Simulation summary

Compound; Space group; System; Theory; Result
alpha-B2Mo; -; +1% [1-100] uniaxial strain; WC; "electronic density of states near the Fermi level (within about 0.2 eV) 0.495 states/eV per atom; average Fermi velocity 6.429 10⁵ m/s"
K4Ta3NbO12; Im-3m; -; MACE-MPA-0 (machine-learned potential); "G_H 109.9 GPa; Young's modulus (Voigt–Reuss–Hill average) 271.5 GPa; elastic stiffness c11 366.0 GPa; elastic stiffness c12 73.47 GPa; elastic stiffness c44 90.62 GPa; Poisson's ratio ν_H in the Hill approximation 0.235"
GaInLa3Pt3Sn; Pm, #6; (100) in-plane biaxial strain of -4.5%; HSE06; theoretical E_g 0.00 eV
BaMgAg2Al; I-4m2; +1% uniaxial strain along [110], other dimensions held; r²SCAN; "electronic density of states near the Fermi level (within about 0.2 eV) 0.536 states/eV per atom; elastic strain energy 0.399 meV/atom; σ (uniaxial, tension positive) 0.576 GPa"